Calculations on sodium indate in No. 166 (uniaxial strain ∥ [1-100]: -2.4%) with HSE06 yield a unit cell dimension a of 3.191 Å, a unit-cell edge length c of 16.49 Å, a crystal density of 5.729 g/cc, a mean NN distance of 2.232 Å, a smallest first-neighbour distance of oxygen of 2.173 Å and a longest center-to-vertex distance in the O coordination polyhedron of 2.450 Å. When unstrained NaInO2 (CsCl2I type, R-3m) is measured, a = 3.235, c = 16.35 Å.